Crystal  Space group  System  Theory  Remark  Result  observed
Co-Pd compound CoPd₂  Immm  (001) slab, 8.1 Å slab  PBEsol  -  magnetic moment 0.95 μB/atom  -
hafnium zirconium carbide (Hf₂ZrC₃)  I4/mmm  (110) slab, 9.3 Å slab  PBEsol  -  work function φ 4.07 eV  -
Cd₂Zn₅S₆Te  R3m  neutral Zn vacancy (V_{Zn}) (site 2 of 5), 42 atoms/cell  PBEsol  doubtful: the moment doesn't fit the electron count, so bands are partly filled on this k-mesh  net spin magnetisation per cell 0.807 Bohr magnetons; maximum atom-resolved spin moment 0.127 Bohr magnetons  -
Zr-Fe-Pd compound Zr₂FePd  P4/mmm  (110) slab, 9.0 Å slab  r²SCAN  -  calculated Eg 0.00 eV  -
Sc₃CF₃  R3̄  ultrathin sheet, thickness of 2 layers  HSE06+D3(BJ)  -  work function φ 3.00 eV  -
V-Mn-Co compound VMn₂Co  Fm3̄m  -  PBEsol  doubtful  calculated Eg 0.00 eV  -
sodium peroxide (010) surface  Immm  14.5 Å slab  HSE06  -  avg. NN distance rNN 1.891 Å; film thickness measured between the outermost atomic centers 13.31 Å; minimum interatomic distance 1.494 Å  -
TiFe2Ir  F-43m  neutral Ti vacancy, 32-atom cell  EV93  -  electronic density of states near the Fermi level (within about 0.4 eV) 0.579 states/eV per atom; near-EF spin polarization -24.81 %; net spin magnetisation per cell 40.25 Bohr magnetons; maximum atom-resolved spin moment 2.871 Bohr magnetons  -
Ni-Cu compound Ni₂Cu  C2/c  (100) slab, 9.5 Å slab  PBEsol  -  calculated Eg 0.00 eV  -
Hf2CuGe  P21/m  (010) surface, 3.7 Å film  PBEsol  -  surface energy 2.13 J/m2  -
CuCrO2  C2/m  neutral Cu-on-Cr antisite, 32-atom cell  PBEsol  -  average outward displacement of the defect's nearest neighbors 0.067 Å; maximum host-atom displacement 0.094 Å  -
yttrium zirconium arsenide (Y₂ZrAs₃)  I4/mmm  (001) slab, 16.8 Å slab  PET-OMAD-S (machine-learned potential)  -  surface energy 0.74 J/m2  -
Ge₂SeTe  R3m  As-for-Te substitution (As_{Te}), 1 in every 7 substituted  SCAN  -  calculated max. energy gap near EF 0.380 eV; calculated HOMO-LUMO energy gap ΔEHL 0.000 eV  -
Sr-Mg-Zn compound SrMg₅Zn₂  Immm  Cu-for-Mg substitution (Cu_{Mg}) (10-fold site), 1 in every 15 substituted  r²SCAN  -  substitutional energy 0.36 eV  -
iridium palladium nickel silicide (IrPdNi₂Si₂)  P4mm  neutral Pd-on-Ni antisite (Pd_{Ni}), 24 atoms/cell  HSEsol  -  electronic density of states near the Fermi level (within about 0.4 eV) 0.259 states/eV per atom  -
BaCuSF  P4/nmm  (100) surface, 8.1 Å film  HSE06  -  calculated minimum direct energy gap 2.857 eV  BaCuSF (P4/nmm): band gap = 3.2 eV (298 K, bulk sample, undoped)
indium aluminum phosphide (InAl₄P₅)  Cm  Se-for-P substitution (Se_{P}) (site 2 of 5), 20% Se substitution  r²SCAN  -  unit-cell edge length a 13.22 Å; b-axis length 3.947 Å; lattice constant c 9.700 Å; average distance from the impurity site to the 4 nearest atoms 2.536 Å; volume change per atom 2.074 %  -
yttrium platinum germanide (YPt₂Ge)  P6₃/mmc  -  PBEsol  -  second-order elastic constant C33 220.8 GPa; second-order elastic constant C44 62.00 GPa; polycrystalline Poisson's ratio ν (Hill average) 0.334; aggregate compressional wave velocity VP 4.253 km/s; vt (polycrystal) 2.123 km/s; θD from elastic constants 269.4 K  -
titanium telluride (Ti₂Te)  C2/m  (001) slab, 9.4 Å slab  PBEsol  -  calculated Eg 0.00 eV  -
Ga2Se2S3  Cm  -  PBEsol  -  formation energy per atom -0.44 eV/atom  -
La-Ir-Rh-Hg compound La₂IrRh₂Hg  C2/m  -  HSE06  -  volume 20.0 Å3/atom  -
hafnium titanium silicide (HfTiSi₄)  Pmma  (110) slab, 7.6 Å slab  r²SCAN+SOC  -  electronic density of states near the Fermi level (within about 0.2 eV) 0.377 states/eV per atom  -
yttrium iron iridium phosphide (Y₂FeIr₄P₃)  P4̄m2  Ni-for-Fe substitution (Ni_{Fe}), 1 in every 4 substituted  r²SCAN+rVV10  doubtful: it includes the strain energy of another functional's geometry  substitutional energy -0.04 eV  -
lanthanum uranium tungsten boride (LaUW₂B₈)  Amm2  -  HSE06  -  calculated Eg 0.00 eV  -
La-Pt-Sn compound LaPtSn₂  P2₁/m  K-for-La substitution (K_{La}) (15-fold site), 1 in every 8 substituted  SevenNet-l3i5 (machine-learned potential)  -  substitutional energy 1.98 eV  -
RhAsP  P2₁  -  r²SCAN  -  electron band mass 1.58 m0  -
ZrIn6  Fm-3m  neutral He interstitial, 28-atom cell, In-rich  HSE06  doubtful: it includes the strain energy of another functional's geometry  formation energy 0.39 eV  -
Ga₂BN₃  Imm2  neutral Ga-on-N antisite (Ga_{N}) (next to 1 B), 30-atom supercell, referenced to the pure elements  HSE06  doubtful: it includes the strain energy of another functional's geometry  formation energy 7.27 eV  -
Ta-Mo-Co compound Ta₆Mo₅Co  Immm  (001) slab, 20.2 Å slab  HSE06  -  work function φ 4.80 eV  -
Ga₃As₂Sb (110) surface  Cmc2₁  8.1 Å slab  r²SCAN  -  calculated minimum direct energy gap 1.721 eV  -
Zr3TiPt4Pd8  I4/mmm  -  HSE06  -  formation energy per atom -1.02 eV/atom  -
Ni₅GeS₂  I4/mmm  O-for-S substitution (O_{S}), 1 in every 8 substituted  HSE06  doubtful: it includes the strain energy of another functional's geometry  substitutional energy -0.96 eV  -